chalcopyrite CuBSe<sub>2</sub> (No. 122) by r2SCAN => bulk modulus 98 GPa
MgZn<sub>3</sub>O<sub>4</sub> (No. 221) by r2SCAN => bulk modulus 186 GPa
Mn<sub>2</sub>Co<sub>3</sub>Al (No. 164) by r2SCAN => bulk modulus 201 GPa
BeZnSi<sub>2</sub>P<sub>4</sub> (No. 82) by r2SCAN => bulk modulus 97 GPa
Sc3P2 (Pnma) by r2SCAN => bulk modulus 99 GPa
HAsO<sub>3</sub> (No. 2) by r²SCAN+rVV10 => bulk modulus 38 GPa
YIn3N4 (Cm) by r2SCAN => bulk modulus 131 GPa
Na<sub>7</sub>O<sub>2</sub>Cl<sub>3</sub> (No. 139) by r2SCAN => bulk modulus 33 GPa